rev-vdW-DF2//r2SCAN+rVV10 run on clean Ru(0001), tetrakis(tert-butoxo)hafnium adsorbed on a full inhibitor layer of pyridine (bound by pyridine → pyridine*; 2.5 per nm²), 1.57 nm² cell (remark: not checked against measurements) finished: molecular adsorption energy (negative if bound) = -0.97 eV
r2SCAN+rVV10 run on TiN (100), bare, (diethylamino)trimethylsilane adsorbed, 1.16 nm² cell (remark: not checked against measurements) finished: molecular adsorption energy (negative if bound) = -1.01 eV
rev-vdW-DF2//r2SCAN+rVV10 run on clean W(110), tetrakis(dimethylamido)hafnium adsorbed on a full inhibitor layer of diethyl sulfide (bound by Et2S → C2H5S* + C2H5*; 2.7 per nm²), less one molecule per cell,, 1.48 nm² cell (remark: not checked against measurements) finished: molecular adsorption energy (negative if bound) = -0.80 eV
ωB97M-V//r2SCAN+rVV10 run on methylated amorphous SiO2 (a model of SiOCH), with 2.8 Si-CH3 and 1.4 OH per nm², carrying the product of Ru(chd)(CO)3 → Ru(chd)(CO)2* + CO, H2 adsorbed, 1.45 nm² cell (remark: not checked against measurements; one patch of a glass that a learned potential made; the slab may have a lower form) finished: molecular adsorption energy (negative if bound) = -0.10 eV
optB88-vdW//r2SCAN+rVV10 run on non-crystalline Al2O3 with 7.2 surface OH groups per square nanometer, MoO2Cl2 adsorbed on a full inhibitor layer of 1-octanethiol (bound by OctSH + OH* → C8H17S* + H2O; 4.5 per nm²), less one molecule per cell,, 1.11 nm² cell (remark: not checked against measurements; includes a rearrangement of the surface; one patch of a glass that a learned potential made; the slab has a lower form) finished: molecular adsorption energy (negative if bound) = -0.81 eV
HSE06-D3(BJ)//r2SCAN+rVV10 run on amorphous Si3N4 with 4.3 NH2 and 4.3 NH per 100 Å² of surface, HfI4 adsorbed on a full inhibitor layer of acetic acid (bound by AcOH + NH2* → C2H3O2* + NH3; 4.3 per nm²), less one molecule per cell,, 1.16 nm² cell (remark: not checked against measurements; one patch of a glass that a learned potential made; the slab has a lower form) finished: molecular adsorption energy (negative if bound) = -2.25 eV
optB88-vdW//r2SCAN+rVV10 run on amorphous HfO2 with 6.7 OH per nm², H2 adsorbed on a full inhibitor layer of acetic acid (bound by AcOH + OH* → C2H3O2* + H2O; 6.7 per nm²), 1.19 nm² cell (remark: r2SCAN+rVV10 missed its lab check on layers' densities and losses; one patch of a glass that a learned potential made) finished: molecular adsorption energy (negative if bound) = -0.13 eV
optB88-vdW//r2SCAN+rVV10 run on bare Cu(111), HCOOH adsorbed, 0.88 nm² cell (remark: not checked against measurements) finished: molecular adsorption energy (negative if bound) = -0.45 eV